Computed values

HSEsol run on orthorhombic cesium rhenium oxide Cs₃ReO₄ in Imm2, No. 44 (remark: doubtful) finished: effective mass of electrons = 1.56 m0
DFT (LDA) run on CO2 in Cmce, at 0.5 GPa finished: effective mass of electrons = 1.28 m0
DFT-r2SCAN run on monoclinic cadmium mercury zinc telluride CdHgZn₂Te₄ in Pm, No. 6 finished: effective mass of electrons = 0.08 m0
optB88-vdW run on orthorhombic silver aluminum sulfide AgAlS₂ in Pna2₁, No. 33, +3% uniaxial strain along [001], other dimensions held finished: effective mass of electrons = 0.22 m0
DFT (LDA) run on monoclinic C₁₀H₈N₆ in P2₁, No. 4, at 0.5 GPa finished: effective mass of electrons = 3.74 m0
HISS run on triclinic C₄H₁₂I₄N₂ in P-1, No. 2 finished: effective mass of electrons = 1.41 m0
DFT-HSE06 run on triclinic Al₅GaSb₅As in P1, No. 1 finished: effective mass of electrons = 0.17 m0
MVS run on ZrSnPtS6 in P3m1 finished: effective mass of electrons = 0.67 m0
DFT-PBEsol run on orthorhombic barium gallium oxide BaGa₄O₇ in Pmn2₁, No. 31, +1% biaxial strain in the (001) plane, other dimensions held finished: effective mass of electrons = 0.33 m0
DFT-PBEsol run on rhombohedral sodium cadmium iodide NaCdI₃ in R-3, No. 148, +2% biaxial strain in the (0001) plane, other dimensions held finished: effective mass of electrons = 0.25 m0
DFT-HSE06 run on BaSrHf2O6 in R3m, on the lattice of BaSrTi2O6 finished: effective mass of electrons = 0.41 m0
DFT-PBEsol run on Ni2In-type BaF₂, at 8 GPa finished: effective mass of electrons = 0.55 m0
DFT-PBEsol run on orthorhombic strontium lead sulfide Sr₂PbS₃ in Immm, No. 71 finished: effective mass of electrons = 0.26 m0
rSCAN run on scheelite-type KTcO₄, +0.8% biaxial strain in the (001) plane finished: effective mass of electrons = 2.69 m0
r²SCAN+rVV10 run on rhombohedral barium lithium antimonide BaLi₄Sb₂ in R-3m, No. 166 finished: effective mass of electrons = 0.40 m0
optPBE-vdW run on triclinic C₆H₄ClN₃ in P-1, No. 2, at 1.5 GPa finished: effective mass of electrons = 3.44 m0
HSEsol run on cubic indium tin telluride In₄SnTe₄ in Pa-3, No. 205 finished: effective mass of electrons = 0.10 m0
rVV10 run on monoclinic CH₃Br in P2₁/c, No. 14 finished: effective mass of electrons = 1.39 m0
DFT-HSE06 run on trigonal cadmium mercury zinc sulfide CdHg₂ZnS₄ in P3m1, No. 156 finished: effective mass of electrons = 0.12 m0
DFT-r2SCAN run on Na3BiAs6Se12 in P-3 finished: effective mass of electrons = 0.30 m0
PBEsol+D3(BJ) run on orthorhombic C₂H₄S₂ in Pna2₁, No. 33, +2.25% shear strain between [010] and [100] (remark: doubtful: the cell may not be fully relaxed) finished: effective mass of electrons = 2.43 m0
r²SCAN+rVV10 run on AlB2N3 in C2/m finished: effective mass of electrons = 0.47 m0
HSE06+D3 run on triclinic C₅H₁₀N₁₀O₂ in P-1, No. 2, at 2 GPa finished: effective mass of electrons = 4.61 m0
OFR2 run on rhombohedral scandium indium tungsten oxide Sc₃In₃WO₁₂ in R3, No. 146 (remark: doubtful) finished: effective mass of electrons = 2.59 m0